DFT results

CaLaPt2In4 (space group Amm2, orthorhombic); r2SCAN; density of states at the Fermi level with spin-orbit coupling 0.49 per eV per atom
YNiIr2Si2 (space group Imma, orthorhombic); r2SCAN; free-carrier plasma frequency 2.84 eV; Fermi velocity vF (rms) 3.83 ×10⁵ m/s; ρ·λ 26.4 ×10⁻¹⁶ Ω m²; minimum plasma frequency 2.61 eV; ħω_p (max) 3.03 eV; ρλ along the most favorable axis 22.1 ×10⁻¹⁶ Ω m²
YCo2RhB2 (space group Cmmm, orthorhombic); r2SCAN; formation energy per atom -0.5 eV per atom
Pd2Au5Al (space group Pbam, orthorhombic); r2SCAN; Bader partial charge averaged over Pd sites -0.34 e; Bader partial charge averaged over Au sites -0.23 e; Bader partial charge averaged over Al sites 1.85 e
CaNi2Si (space group R-3m, rhombohedral); r2SCAN; 3d-projected local density of states at the Fermi level per eV per calcium atom 0.24; 3d-projected local density of states at the Fermi level per eV per nickel atom 0.50; 3p-projected local density of states at the Fermi level per eV per silicon atom 0.42
Hf2CrPt9 (space group P4/mmm, tetragonal); r2SCAN; Bader partial charge averaged over Hf sites 2.00 e; Bader partial charge averaged over Cr sites 1.14 e; Bader partial charge averaged over Pt sites -0.57 e
K2PuCl5 (space group Pnma); r2SCAN+rVV10; bulk modulus 24 GPa
CeSi3N5 (space group P2_12_12_1, orthorhombic); r2SCAN; modulus of rigidity 103 GPa; elastic modulus 257 GPa; Poisson ratio 0.25; calculated density 4.63 g/cc; B 169 GPa; universal anisotropy 0.25
Y2MnSnO6 (space group R3, rhombohedral); r2SCAN+U; NN Sn–O separation 2.05 Å; NN Mn–O separation 2.12 Å; NN Y–O separation 2.22 Å
TaRh6Pt2 (space group C2/m, monoclinic); r2SCAN; ε1 at 633 nm -19; optical dielectric constant (imaginary part, 633 nm) 31
Sc3Ru2Ge (space group P4/mmm, tetragonal), 99Ru Mössbauer parameters; r2SCAN; Ru isomer shift δ (vs. Ru metal) -0.14 mm/s; quadrupolar coupling constant at the Ru nucleus 0.22 mm/s; EFG Vzz (Ru) 2.84 ×10²¹ V/m²; ruthenium electric field gradient (EFG) asymmetry parameter 0.00
BaCd2(PO4)2 (space group R-3, rhombohedral); r2SCAN shifted to the HSE06 gap; static refractive index n(0) 1.75; electronic dielectric constant 3.08; n(589 nm) 1.77; long-wavelength Δn 0.001; optical anisotropy Δn (589 nm) 0.003; Abbe no. 57